Simulation summary

Ga3Al5As8 (Cm), neutral Ga interstitial, 64-atom cell, from the pure elements / PET-OMAD-S (machine-learned potential) / formation enthalpy: 1.81 eV
In3Ga2P5 (Imm2), neutral antisite gallium on the phosphorus sublattice (Ga(P)) (site 1 of 3), 30-atom cell, chemical potentials of the pure elements / DFT-r2SCAN / formation enthalpy: 2.57 eV
ilmenite nickel titanium trioxide (R-3) / DFT-HSE06 / largest atomic spin magnetic moment: 1.713 μ_B / median of the optical transition energies: 8.214 eV [measured: ordered moment 2.2 μB (trigonal, for Ni, 4.2 K)]
Y2ScAlN4 (I-4) / DFT-r2SCAN / a-axis length: 5.002 angstrom / unit-cell parameter c: 9.607 angstrom
MnCo (100) (Pmma), 11.6 Å thick layer / v2-sregTM / work function φ: 5.37 eV
La2AgSi (P2_1/m), neutral silver vacancy (V(Ag)), simulation box of 32 atoms / TM / density of states within about 0.4 eV of the Fermi energy: 1.014 states/eV per atom
gamma2-Mn5Al8 (R3m), antimony atom occupying an aluminum lattice site (Sb(Al)) (next to 7 Al and 5 Mn), on 1 of 16 sublattice sites / DFT-PBEsol (remark: doubtful: the cells may be in different spin or electronic states, so their differences needn't come from the stated change) / spin polarisation near the Fermi level: -6.47 % / total magnetization of the cell: 1.719 μ_B / largest atomic spin magnetic moment: 1.065 μ_B
Mg12Sc (I4/mmm) / DFT (LDA) / density of states within about 0.4 eV of the Fermi energy: 0.492 states/eV per atom
AlB2-type yttrium disilicide / DFT (LDA) / density of states within about 0.4 eV of the Fermi energy: 0.541 states/eV per atom
Ba2La4Sb3O2 (I4/mmm), neutral interstitial boron (B(i)), simulation box of 33 atoms / DFT-PBEsol / density of states within about 0.4 eV of the Fermi energy: 0.458 states/eV per atom
Fe3Co4 (I4/mmm) / AM05 (remark: doubtful: it includes the strain energy of another functional's geometry) / ΔEf: 0.00 eV atom⁻¹
Sc6InGaAl4N12 (Cm) / MACE-MPA-0 (machine-learned potential) / Hill shear modulus: 54.46 GPa / Young's modulus (Voigt–Reuss–Hill average): 145.8 GPa / Γ-point frequency of the computational cell's topmost phonon branch: 721.3 cm-1 / Sc3GaAl2N6–Sc3InAl2N6 mixing energy (P3m1 endmembers as reference): -3.845 meV per atom / VRH Poisson's ratio: 0.339 / longitudinal sound speed in the polycrystalline material: 7.596 km s⁻¹